DFT results

the reaction HCOOH* → CHOH* + O* on Ir(100) was studied in harmonic transition-state theory on r2SCAN+rVV10//rev-vdW-DF2 (remark: the same calculation in rev-vdW-DF2 missed its lab check on barriers), where its log10(k1/s⁻¹), forward step, T = 200 °C equals 6.1, its log10(k1/s⁻¹), forward step, T = 300 °C equals 7.1, its log10(k1/s⁻¹), forward step, T = 400 °C equals 7.8, its 300 °C reverse rate constant per site at unit coverages, log10(k/s⁻¹) equals 5.6 and its reactive sticking coefficient at 300 °C (log10) equals -0.5.

CH3C(CH)C(CH)CH3(ads) → CH3C(C)C(CH)CH3(ads) + H(ads) on RuAl(110) with mixed Al/Ru termination was studied in harmonic transition-state theory on r2SCAN+rVV10//rev-vdW-DF2 (remark: the same calculation in rev-vdW-DF2 missed its lab check on barriers; the slab's lower magnetic state isn't used), where its log10(k1/s⁻¹), forward step, T = 200 °C equals 12.6, its log10(k1/s⁻¹), forward step, T = 300 °C equals 12.7, its log10(k1/s⁻¹), forward step, T = 400 °C equals 12.8 and its 300 °C reverse rate constant per site at unit coverages, log10(k/s⁻¹) equals 7.6.